Within PET-OMat-S (machine-learned potential), rhombohedral Mg2BVO6 (R3) is found to have an atomic volume of 9.9 Å^3/atom. rhombohedral Sc2GaAlO6 (scandium gallium aluminum oxide) (R3) was studied in MACE-MPA-0+D3(BJ) (machine-learned potential), where its atomic volume equals 10.4 Å^3/atom. Within MACE-MPA-0 (machine-learned potential), rocksalt indium mononitride is found to have a highest phonon frequency at q = 0 for the cell used in the calculation of 436.7 1/cm. Within DFT (PBE), monoclinic PtNi3Ge2Si2 (Pm) is found to have an atomic volume of 13.9 Å^3/atom. monoclinic Pb2SeTe (Pm) (+3% (010) biaxial strain, out-of-plane dimension fixed) was studied in DFT (PBE) (remark: doubtful), where its electron band mass equals 0.26 m0. orthorhombic Mn3Co3Ni2N2 (manganese cobalt nickel nitride) (Pmmm) was studied in DFT (PBEsol), where its average DOS within approximately ±0.2 eV of the Fermi level equals 0.954 states/eV per atom, its spin polarization near the Fermi level equals -15.77 %, its highest spin magnetic moment among all atomic sites equals 2.120 μB and its ΔE vs. P-4m2 order equals -5.499 meV per atom. Within r2SCAN meta-GGA, orthorhombic Sn4O7Te (Pmm2) is found to have a calculated energy band gap of 0.00 eV. B1 germanium carbide was studied in PBE+D3(BJ), where its average DOS within approximately ±0.2 eV of the Fermi level equals 0.414 states/eV per atom and its average v_F equals 6.857 10⁵ m/s. monoclinic RuPtNi2Al8 intermetallic (C2) (under +1.12% shear between [010] and [100]) was studied in PET-OMAD-S (machine-learned potential), where its strain energy per atom equals 0.310 meV per atom and its shear component of the stress tensor equals 0.596 GPa. Within HSE06 hybrid DFT, NaS (P63/mmc) is found to have a calculated energy band gap of 0.00 eV. MgCdSe2 (P3m1) was studied in DFT (PBE), where its calculated energy band gap equals 1.30 eV. Within HSE06 hybrid DFT, rutile (titanium(IV) oxide) (-3% biaxial strain parallel to (110)) is found to have a calculated energy band gap of 3.43 eV. As measured, unstrained TiO2 (rutile, P42/mnm) has a band gap of 3.05 eV (298 K).